Calculated properties

Within transition-state theory with Eckart tunneling on CCSD(T)//ωB97X-D3(BJ), the protolytic elimination of H2 from AlH(CH3)2 + CH3SH to form Al(CH3S)(CH3)2 in the gas phase (remark: the same calculation in ωB97M-V missed its lab check on rates; overstated, as the saddle lies below the reactants) is found to have a log10 of the high-pressure-limit rate constant (cm³ molecule⁻¹ s⁻¹) at 100 °C of -15.0, a log10 of the high-pressure-limit rate constant (cm³ molecule⁻¹ s⁻¹) at 200 °C of -14.9, a log10 of the high-pressure-limit rate constant (cm³ molecule⁻¹ s⁻¹) at 300 °C of -14.8 and a log10 of the high-pressure-limit rate constant (cm³ molecule⁻¹ s⁻¹) at 400 °C of -14.7.
the gas-phase ligand-exchange reaction WCl6 + GeH4 → WHCl5 + GeH3Cl was studied in transition-state theory with Eckart tunneling on ωB97M-V//ωB97X-D3(BJ) (remark: not checked against measurements; part of the path wasn't followed, so the barrier may be higher), where its log10 of the high-pressure-limit rate constant (cm³ molecule⁻¹ s⁻¹) at 100 °C equals -25.9, its log10 of the high-pressure-limit rate constant (cm³ molecule⁻¹ s⁻¹) at 200 °C equals -23.0, its log10 of the high-pressure-limit rate constant (cm³ molecule⁻¹ s⁻¹) at 300 °C equals -21.1 and its log10 of the high-pressure-limit rate constant (cm³ molecule⁻¹ s⁻¹) at 400 °C equals -19.8.